1. polar Pca2₁ HfO2 with cation-site fractions of 12.5% Sc and 12.5% Nb, zero external stress, one Hf24Sc4Nb4O64 SQS supercell, one domain, index 1 for the long axis and 3 for the polar axis, pointing along P relative to fluorite: r2SCAN+rVV10 (remark: not checked against measurements) piezoelectric modulus d33 -1.8 pm/V, piezoelectric modulus d31 -4.1 pm/V, piezoelectric modulus d32 -2.2 pm/V, piezoelectric modulus d15 -3.7 pm/V, piezoelectric modulus d24 7.4 pm/V, d33,f (clamped film, along c) -3.62 pm/V
2. rocksalt-structured MgO, (111) layer biaxially strained by -2%, R-3m space group: r2SCAN+rVV10 (remark: not checked against measurements) strain energy relative to the unstrained cell 20.8 meV per formula unit, mean in-plane stress (positive for tension) -9.3 GPa